Calculated properties

Compound & Space group & Case & Method & Remark & ΔEf [eV] \\
\hline
K₂NaCdF₆ & I4/m, no. 87 & neutral hydrogen interstitial, 30-atom cell, from the pure elements & DFT (LDA) & doubtful: it includes the strain energy of another functional's geometry & -3.92 \\
CaAg2Ga2 & P4/nmm & neutral Ga vacancy (4-fold site), 30-atom cell, from the pure elements & DFT (LDA) & doubtful: it includes the strain energy of another functional's geometry & 1.34 \\
ordered Sc₀.₈₇₅In₀.₁₂₅N & Pmmm, no. 47 & neutral indium on the scandium site (site 1 of 4), 32-atom cell, from the pure elements & DFT-HSE06 & doubtful: it includes the strain energy of another functional's geometry & 4.95 \\
Y4Au3Zn & Pmm2 & neutral Zn vacancy, 32-atom cell, from the pure elements & DFT-r2SCAN & - & 1.13 \\
Co₄PdSe₈ & I4̄m2, no. 119 & neutral cobalt vacancy defect, 26-atom cell, from the pure elements & DFT-r2SCAN & - & 2.19 \\
MgMnPd14 & P4/mmm & neutral Pd vacancy (site 1 of 5), 32-atom cell, from the pure elements & r2SCAN+rVV10 & - & 1.48 \\
Y₃ZrO & Pm3̄m, no. 221 & neutral zirconium vacancy defect, 40-atom cell, from the pure elements & OFR2 & doubtful: it includes the strain energy of another functional's geometry & 0.86 \\
Hf₆C₃N₂O & P1̄, no. 2 & neutral carbon vacancy defect (site 2 of 2), 36-atom cell, from the pure elements & DFT-HSE06 & doubtful: it includes the strain energy of another functional's geometry & 2.80 \\
La₃NPBi & P2₁/m, no. 11 & neutral phosphorus vacancy defect, 24-atom cell, from the pure elements & DFT-PBEsol & - & 3.58 \\
KCrS₂ & R3m, no. 160 & neutral sulfur vacancy defect (site 2 of 2), 28-atom cell, from the pure elements & DFT-HSE06 & doubtful: it includes the strain energy of another functional's geometry & 3.19 \\
PbCd5S3Te3 & Cm & neutral Cd vacancy (site 4 of 5), 36-atom cell, from the pure elements & MACE-MPA-0+D3(BJ) (machine-learned potential) & - & 1.53 \\
TiCu₅ & F4̄3m, no. 216 & neutral titanium vacancy defect, 24-atom cell, Cu-rich & WC & doubtful: it includes the strain energy of another functional's geometry & 2.75 \\
LaTi₂Rh₂ & I4/mmm, no. 139 & neutral lanthanum on the titanium site, 25-atom cell, from the pure elements & r2SCAN+SOC & doubtful: it includes the strain energy of another functional's geometry & 1.40 \\
ordered AlP₀.₄Sb₀.₆ & Imm2, no. 44 & neutral hydrogen interstitial, 30-atom cell, from the pure elements & DFT-r2SCAN & - & 1.45 \\
ordered Hf₀.₅Zr₀.₅S₁.₅Te₀.₅ & P3̄m1, no. 164 & neutral zirconium vacancy defect, 36-atom cell, from the pure elements & DFT-r2SCAN & doubtful: it includes the strain energy of another functional's geometry & 4.91 \\
ZrCu₆Ga₆ & C2/m, no. 12 & neutral copper vacancy defect (site 1 of 2), 26-atom cell, from the pure elements & BEEF-vdW & doubtful: it includes the strain energy of another functional's geometry & 0.44 \\